First-principles data

compound	space group	case	functional	remark	result
amorphous SiO2 with 4.1 OH per nm²	-	reaction O-SiH2(NEt2)* → O-SiH2(NHEt)* + CH2=CH2 (alkene elimination; following O-H* + SiH2(NEt2)2 → O-SiH2(NEt2)* + HNEt2; the grafted Si is bonded to one O of the surface), 1.45 nm² cell	transition-state theory on rev-vdW-DF2//r2SCAN+rVV10	not checked against measurements; one patch of a glass that a learned potential made	log10 of the rate coefficient for crossing the barrier, in s⁻¹, at 100 °C -10.0; log10 of the rate coefficient for crossing the barrier, in s⁻¹, at 200 °C -5.1; log10 of the rate coefficient for crossing the barrier, in s⁻¹, at 300 °C -1.9; log10 of the rate coefficient for crossing the barrier, in s⁻¹, at 400 °C 0.4
clean (110)-oriented GaSb surface	-	reaction GaCH3(g) → GaCH3* (adsorption of a growth species), A = 1.58 nm² per surface cell	rev-vdW-DF2//r2SCAN+rVV10	not checked against measurements	energy of the adsorbed system relative to the separated surface and adsorbate -1.56 eV
W	Im-3m	Ru on W's site at the 1/2⟨111⟩ edge dislocation, Burgers vector 1/2⟨111⟩, line along ⟨112⟩, glide plane (110), one defect per 7.7 Å of line	r2SCAN on PBEsol geometries	this method missed its lab check	dislocation binding energy E_b (E_b > 0 means attraction) 1.35 eV
Y_W in a-W2N	-	unweighted average over sites	PBEsol on r2SCAN geometries	not checked against measurements; a learned potential made the glass; only 2 sites gave a value; sites were chosen for an easy hop of the host's atom	E_m into a neighbouring V_W 0.57 eV; activation energy of the vacancy hop relative to that of W itself (difference in barriers minus vacancy binding) -2.37 eV